formula  symmetry  case  method  remark  highest Γ-point phonon frequency [cm⁻¹]
Mg2BeSe3  Cc  on the lattice of Mg2BeS3  DFT-HSE06  without LO-TO splitting  594
GeSc2STe3  R3m, no. 160  biaxial ε∥ = -0.5%, (0001) plane  r²SCAN+rVV10  without LO-TO splitting  292
ferroelectric LiTaO3  R3c  at 15 GPa  DFT-PBEsol  without LO-TO splitting  944
CsCl-type RhIn  Pm-3m  -3% biaxial strain in the (001) plane, other dimensions held  DFT-PBEsol  without LO-TO splitting  212
ordered Zr0.5Ti0.5Se2  P2/m, no. 10  biaxial ε∥ = +3%, (100) plane  r²SCAN+D3(BJ)  without LO-TO splitting  271
Li2TlPO4  I-42m, no. 121  -  DFT-r2SCAN  without LO-TO splitting  983
Mg2CdZnSe4  R3m  on the lattice of Mg2CdZnS4  DFT-PBEsol  without LO-TO splitting  379
La3BiSe3  C2/m, no. 12  -  DFT-PBEsol  without LO-TO splitting  205
Ga5N4P  Imm2, no. 44  -  PET-OMAD-S (machine-learned potential)  without LO-TO splitting  632
Al5P4Sb  Cm  -  DFT-r2SCAN  without LO-TO splitting  436
ordered Hf3Te0.5Se1.5  Amm2, no. 38  -  r²SCAN+D3(BJ)  without LO-TO splitting  211
MgAu2Ga  P4/mmm, no. 123  -  PET-OMat-S (machine-learned potential)  without LO-TO splitting  217
Fr5CuO2Te  P4/mmm, no. 123  biaxial ε∥ = -2%, (110) plane  PET-MAD-S 1.6 (machine-learned potential)  without LO-TO splitting  658
CuGeSbTe  R3m, no. 160  -  DFT-PBEsol  without LO-TO splitting  232
CaIrRuGe2  I-4m2  on the lattice of CaCoRuGe2  HISS  without LO-TO splitting  307
HfScZn2  Fm-3m, no. 225  cell parameters taken from HfTiZn2  PET-OMAD-S (machine-learned potential)  without LO-TO splitting  264